Simulation summary

* AlCl3 adsorbed on Al-terminated RuAl(100) precovered with 2.5 (EtCp) per nm², 1.61 nm² cell: optB88-vdW//rev-vdW-DF2 (remark: the same calculation in rev-vdW-DF2 missed its lab check on clean surfaces; the search may have missed a lower arrangement of the layer) adsorption energy E_ads (negative = bound) -1.82 eV
* trisilylamine adsorbed on fluorinated anatase TiO2(101), with 5.2 terminal F and 5.2 bridging F per nm², coverage 0.86 per nm², intact: HSE06-D3//r2SCAN+rVV10 (remark: not checked against measurements; the gap nearly closes, so it's sensitive to the cell and method; at best metastable, as a reacted form is lower in r2SCAN+rVV10) adsorption energy (negative if bound) -0.59 eV
* TDMAHf on a bare silver (111) surface, intact molecule, surface coverage 0.87 nm^-2: rev-vdW-DF2 (remark: the same calculation in r2SCAN+rVV10 missed its lab check) adsorption energy (negative if bound) -1.13 eV
* Ru(C6H6)(tmm) adsorbed on Ru(0001) precovered with 10.1 O per nm², 1.59 nm² cell, tmm: trimethylenemethane: optB88-vdW//rev-vdW-DF2 (remark: the same calculation in rev-vdW-DF2 missed its lab check on clean surfaces) adsorption energy E_ads (negative = bound) -1.21 eV, ΔE_ads relative to the clean surface (positive = weaker adsorption) 0.43 eV